At the rVV10 level, monoclinic PoTeSe4 [No. 10] shows a bulk elastic modulus of 33 GPa.
According to PET-OMAD-S (machine-learned potential), trigonal GeSi5 [No. 156] has a bulk elastic modulus of 84 GPa.
According to Stillinger-Weber (force field), monoclinic Cd5ZnSe2S2Te2 [No. 8] has a bulk elastic modulus of 55 GPa.
According to DFT (PBEsol), triclinic SnZrI5Cl [No. 1] has a bulk elastic modulus of 14 GPa.
According to DFT (PBEsol), trigonal Fr2CaZnI6 [No. 164] has a bulk elastic modulus of 12 GPa.
At the DFT (PBEsol) level, monoclinic Ta3NbAl4 [No. 6] shows a bulk elastic modulus of 160 GPa.
At the DFT (PBEsol) level, tetragonal ZnBeSi2As4 [No. 82] shows a bulk elastic modulus of 79 GPa.
At the DFT (PBEsol) level, monoclinic Ba2Ag2Bi2Se5S [No. 6] shows a bulk elastic modulus of 42 GPa.
At the optPBE-vdW level, orthorhombic Be2Cd2SeTe3 [No. 42] shows a bulk elastic modulus of 46 GPa.
At the vdW-DF2 level, TaCu2Al3 [P4/mmm] shows a bulk elastic modulus of 111 GPa.
According to r2SCAN meta-GGA, fluorite-type PtSn2 has a bulk elastic modulus of 105 GPa.
At the DFT (PBEsol) level, tetragonal Ti2Ru4AgAl3 [No. 99] shows a bulk elastic modulus of 184 GPa.